- K₄NaAgCl₆ [Cmmm, orthorhombic], +1.12% [010]/[001] shear strain: PBE (remark: doubtful) directional harmonic mean hole mass ⟨1/mh*⟩⁻¹ 1.905 m_e
- GeSi₂O₆ [C2, monoclinic], +1% biaxial strain in (001), no Poisson relaxation: mBJ (remark: doubtful) directional harmonic mean hole mass ⟨1/mh*⟩⁻¹ 4.044 m_e